Calculated properties

formula & space group & case & theory & remark & result \\
\hline
NiLu & Pnma, #62 & r2SCAN-optimized geometry with lattice parameters b < c < a & r2SCAN + Boltzmann transport with a constant relaxation time & this method missed its lab check on Hall coefficients for a constant mean free path; a component's sign depends on the scattering that is assumed; so anisotropic that a polycrystal's value can lie far from the mean & normal Hall coefficient at 295 K (low field along a, negative for n-type conduction) 1.45 ×10⁻¹⁰ m³/C; ordinary Hall coefficient for B ∥ b and ωcτ ≪ 1 at 295 K (RH < 0 for electrons) -0.570 ×10⁻¹⁰ m³/C; low-field ordinary Hall coefficient RH at 295 K for B ∥ c 2.16 ×10⁻¹⁰ m³/C; orientationally averaged weak-field ordinary Hall coefficient at 295 K 1.01 ×10⁻¹⁰ m³/C \\
Mn + Ta system (two neutral atoms in free space) & - & pair potential normalized to the Coulomb repulsion of the bare nuclei, lowest electronic state obtained & scalar-relativistic r2SCAN & not checked against measurements; lacks spin-orbit coupling, which matters here & interatomic screening function at 1 Å separation 0.00450; interatomic screening function at 1.1 Å separation 0.00283; interatomic screening function at 1.2 Å separation 0.00172; interatomic screening function at 1.3 Å separation 0.000974; interatomic screening function at 1.4 Å separation 0.000494; interatomic screening function at 1.5 Å separation 0.000197 \\